DFT results

formula, space group, case, method, remark, result
an O vacancy near the interface of orthorhombic HfO2(100) on amorphous SiO2, -, "5.7 Å into the orthorhombic HfO2 from interface 2, at a site bonded to 3 Hf", r²SCAN, one site in one model; the same calculation in HSE06 missed its lab check, effective correlation energy U for defect charge q = 0 1.14 eV; effective correlation energy U for defect charge q = -1 0.00 eV
PbTiO₃ with the perovskite structure, -, "(111) film at +2% biaxial strain, space group Cm, pseudocubic axes a ≤ b ≤ c", LDA, not checked against measurements, mean Ti polar displacement along the a axis 0.083 Å; mean Ti polar displacement ⟨u_b⟩ 0.083 Å; avg. Ti polar shift ∥ c 0.231 Å
"surface reaction of adsorbed Si₂H₆ with adsorbed Cl, giving adsorbed SiH₃SiH₂ and HCl, on Si-terminated tetragonal MoSi₂(112) carrying 8.1 pre-adsorbed Cl per nm²", -, 1.24 nm² cell, rev-vdW-DF2, "the layer has a lower arrangement that the search missed; the barrier may be too high, as the path starts above the reactants' lowest state; the surface itself rearranges; the layer rearranges into a higher form than its reference, and a lower one may exist; may include a further rebuilding of the surface", "d(Si–H) at the transition state for the bond being cleaved 1.78 Å; hydrogen-chlorine distance in the activated complex (bond being formed) 1.62 Å; imaginary frequency of the transition state (magnitude, rigid slab) 732 cm-1; Bader charge on the adsorbate in the transition state (net) -0.21 e; ZPE(TS) − ZPE(reactant state) -0.10 eV"
"vacancy-compensated Ho-doped Pca2₁ HfO₂, Ho on 12.5% of cation sites and vacancies on 3.12% of O sites", -, "stress-free, one quasi-random Hf28Ho4O62 cell, uniform polarization reversal with oxygen crossing the cation planes, through Pbcm", HSE06 on r²SCAN+rVV10 geometries, not checked against measurements, polarization switching barrier 203.9 meV per formula unit
amorphous SiO₂ with a surface OH density of 4.1 nm⁻², -, "band of the antisymmetric deformation of CH3 bonded to C (mixed with the bend of CH bonded to two C and Ru; 3 modes per cell) at the reacting site before the step O-H* + O-Ru(EtCp)* → (O)2Ru* + EtCpH (earlier: Ru(EtCp)(dmpd) binds at O-H and loses dmpd as Hdmpd; dmpd = 2,4-dimethylpentadienyl), 1.5 nm² cell", rev-vdW-DF2, "not checked against measurements; one small patch, and a learned potential made the glass", IR intensity per cell from the dynamic dipole normal to the surface 0.7 km/mol
bare 4H-SiC(11-20), -, "N atom (bonded to 2 C and Hf) of intact adsorbed Hf(NMe2)4, coverage 0.93 per nm²", r²SCAN ΔSCF on r²SCAN+rVV10 geometries, "its lab check passed, but had no case like this; partly dissociated, with a bond stretched by over 18%", "E_B(N 1s) (adsorbate-free surface E_vac = 0, calibrated to one experimental line) 404.42 eV"
rutile GeO₂, P4₂/mnm, "Al-Ga pair (Al_{Ge}–Ga_{Ge}), in its lowest form at each charge", HSEsol, the pair may not be bound; not checked against measurements, "trace of the relaxation volume tensor for q = -2, E_F at the VBM 3.7 Å3; trace of the relaxation volume tensor for q = -2, E_F at the CBM -12.9 Å3; change in formation energy per unit tensile biaxial strain in the (001) plane for charge state -2 with the Fermi level at the valence band maximum -87 meV/%; dE_f/dε (uniaxial stress ∥ [100], tensile ε > 0, q = -2, E_F = E_VBM) -23 meV/%"
wurtzite AlN with Be on 25% of the cation sites and Sn on 25% of the cation sites, -, "stress-free, one quasi-random Al24Be12Sn12N48 cell, uniform polarization reversal through the layered hexagonal structure", r²SCAN+rVV10, this method missed its lab check; real films switch at far lower fields, "intrinsic coercive field from max. dE/dP along the path, forward switching 26.7 MV/cm; backward-switching intrinsic E_c, from the steepest gradient of the energy–polarization path 26.0 MV/cm"
Rh(MeCp)(chd) adsorbed on Rh(111) precovered with 7.6 O per nm², -, "1.57 nm² cell, chd: 1,3-cyclohexadiene", r²SCAN+rVV10//rev-vdW-DF2, "the same calculation in rev-vdW-DF2 missed its lab check on clean surfaces; includes a transfer of charge that depends on the cell, and is probably overstated; the layer has a lower arrangement that the search missed; the search may have missed a lower arrangement of the layer; the slab's lower magnetic state isn't used", "surface binding energy of the adsorbate, E_b (negative if bound) -1.33 eV"
reaction CHNH* → CH* + NH* on Al/Ni-terminated NiAl(110) precovered with 5.3 Al(CH₃) per nm², -, 0.94 nm² cell, rev-vdW-DF2, this method missed its lab check on clean surfaces' barriers, "reaction barrier measured from the adsorbed reactant 1.27 eV; transition-state destabilization relative to the clean surface, both energies referenced to the gas (positive = less stable) 0.45 eV"
"half-monolayer O on Mo(110), (2×1) structure with O in threefold-coordinated hollow sites", -, "one impact of a neutral 15 eV Ar atom, incident along the normal, aimed at a point 0.1 Å from the highest Mo atom, on a line that passes 1.77 Å from O 1.1 Å above the top and 1.78 Å from O 1.1 Å above the top, slab at 0 K, depths below the host's highest atom, negative above it", r²SCAN molecular dynamics, "one trajectory, not a mean", rise in potential energy 64.5 fs into the simulation 6.10 eV; rise in potential energy 77.2 fs into the simulation 6.19 eV; rise in potential energy 89.8 fs into the simulation 5.85 eV; rise in potential energy 115 fs into the simulation 7.09 eV; rise in potential energy 127.5 fs into the simulation 6.80 eV; rise in potential energy 167.8 fs into the simulation 5.20 eV
SiH₃SiHSiH₃ adsorbate on the CoSi(100) slab with mixed Co–Si termination and a pre-existing adlayer of 3.4 CO units per nm², -, 1.17 nm² cell, optB88-vdW//rev-vdW-DF2, the same calculation in rev-vdW-DF2 missed its lab check on clean surfaces; an adsorbate has partly split, formation energy referenced to gas-phase SiH₄ and H₂ -2.72 eV; adsorption energy relative to that on the clean surface (positive = destabilized) 0.34 eV